Computed values

crystal, symmetry, system, functional, remark, electron affinity (EA) [eV]
GaAlSe3, Cc, "(010) surface, 13.7 Å film", HSE06@PBE, -, 4.3
In3Ga2AlP6, C2, "(100) surface, 18.0 Å film", DFT (PBEsol), -, 4.2
MgO₃Si, "C2/m, monoclinic", "(100)-oriented surface, 18.9 Å thick", HSE06@PBE, -, 2.8
WSeTe, P-3m1, "sheet, 3 layers", DFT-LDA, doubtful, 3.7
InO₄ScZn, "R3m, rhombohedral", "(112̄0)-oriented surface, 6.9 Å thick", DFT (PBE), -, 3.7
BrPZn₂, "R3m, rhombohedral", "freestanding sheet, 2 layers thick", hybrid DFT (HSE06), doubtful, 3.6
ordered AlP₀.₆As₀.₄, "R3m, rhombohedral", "(112̄0)-oriented surface, 3.9 Å thick", DFT (PBEsol), -, 3.8
ordered GeSe₀.₇₅S₀.₂₅, -, freestanding sheet, DFT (PBE), -, 3.2